Calculations on the recoil ejection of Br from the surface of reconstructed clean monoclinic HfO2(001) after O → 2 Br replacement at a density of 0.9 per nm² (kick along the outward normal to the Br atom, which has 3 Br-Hf bonds to the surface and lies 0.69 Å below the highest atom, 1.06 nm² cell at 0 K, one trajectory after a recoil of 6.328 eV) with r2SCAN molecular dynamics yield a rise of the Br (at 14.59 fs) of 0.56 Å, a rise of the Br (at 27.07 fs) of 1.01 Å, a rise of the Br (at 43.81 fs) of 1.54 Å, a rise of the Br (at 61.81 fs) of 2.04 Å, a rise of the Br (at 82.81 fs) of 2.54 Å and a rise of the Br (at 106.81 fs) of 3.02 Å.